Pd4Au5 (I4/mmm), (100) surface, 4.3 Å film by HSE03 (remark: doubtful) -> density of states within about 0.2 eV of the Fermi energy 0.379 states/eV per atom
Pt3Pb7 (Im-3m) by PET-OMAD-S (machine-learned potential) -> formation enthalpy -0.1 eV per atom
SrPdZnGa (R3m, no. 160), neutral Sr monovacancy, periodic cell with 32 atoms by vdW-DF2 -> density of states within about 0.4 eV of the Fermi energy 0.489 states/eV per atom
WMo2S6 (Cm, no. 8), sheet, 4L by r2SCAN+D3(BJ) (remark: doubtful) -> EA 4.5 eV
InAl3Sb4 (I-42m), neutral Li interstitial, 32-atom cell by HSE06 -> calculated max. energy gap near E_F 1.516 eV, calculated energy separation between the highest filled and lowest empty states 0.000 eV
sodium rhenate(VII) (I4_1/a, no. 88) by HSE06@PBE -> calculated band gap 5.2 eV
Hf3CN2 (P4/mmm, no. 123), neutral N monovacancy (site 2 of 3), periodic cell with 48 atoms by r2SCAN+SOC -> density of states within about 0.4 eV of the Fermi energy 0.244 states/eV per atom
Fe8Co7Ni (Fmmm, no. 69), substitutional Ir impurity at the Co site (site 1 of 4), 1 out of 14 by r²SCAN -> a 8.072 angstrom, b lattice parameter 8.077 angstrom, cell length c 11.39 angstrom, mean dopant-site bond length (CN = 8) 2.526 angstrom, atomic volume change ΔΩ/Ω_0 1.415 %
(11-20) Co4NiCu surface (P3m1, no. 156), slab thickness = 3.7 Å by PBEsol -> surface energy per unit area 2.7 J/m^2
(010) CaSn2Se3 surface (C2/m, no. 12), slab thickness = 19.0 Å by HSE06 -> IP 5.0 eV
HfTa4C4 (I4/m, no. 87) by vdW-DF-cx (remark: doubtful: it includes the strain energy of another functional's geometry) -> formation enthalpy -0.8 eV per atom
copper(II) tantalate (Imm2, no. 44), substitutional Co impurity at the Cu site, 1 out of 4 by r²SCAN -> M_tot per cell 6 Bohr magnetons, maximum site-projected spin moment 2.618 Bohr magnetons
TlHSnF6 (P1, no. 1), neutral F monovacancy (site 6 of 6), periodic cell with 36 atoms by r²SCAN -> M_tot per cell 1 Bohr magnetons, maximum site-projected spin moment 0.397 Bohr magnetons
(11-20) YNbN2 surface (P6_3/mmc, no. 194), slab thickness = 4.7 Å by HISS -> density of states within about 0.2 eV of the Fermi energy 0.260 states/eV per atom
MgAl2O4 (Cmcm), Te substituting for Al, 1 in 12 by AM05 -> M_tot per cell 0.999 Bohr magnetons, maximum site-projected spin moment 0.336 Bohr magnetons
(110) Zr3Au surface (P4/mmm, no. 123), slab thickness = 11.3 Å by LDA (remark: doubtful: it includes the strain energy of another functional's geometry) -> surface energy per unit area 1.9 J/m^2